Calculated properties

According to DFT (PBEsol), LiNi2Si (lithium nickel silicide) [No. 225] has a density of states within about 0.2 eV of the Fermi energy of 0.569 states/eV per atom, an average Fermi velocity of 5.191 10⁵ m/s, a polycrystalline shear modulus in the Voigt-Reuss-Hill approximation of 69.68 GPa, a VRH-averaged elastic modulus E of 183.2 GPa, a second-order elastic constant C11 of 202.4 GPa and a second-order elastic constant C12 of 145.9 GPa.

According to DFT (PBE), B2PN [P-4m2] has a volume of 9 Å³/atom.